Simulation summary

compound & case & functional & remark & molecular adsorption energy, E(surface + molecule) − E(surface) − E(molecule) [eV] \\
\hline
pristine (100) surface of TiN & Co(CO)3(NO) adsorbed on a full inhibitor layer of butanethiol (bound by BuSH → C4H9S* + ½ H2; 5.6 per nm²), less one molecule per cell,, 1.78 nm² cell & rev-vdW-DF2//r2SCAN+rVV10 & not checked against measurements; its electronic state is in doubt; the reference layer relaxed to a lower form & -0.31 \\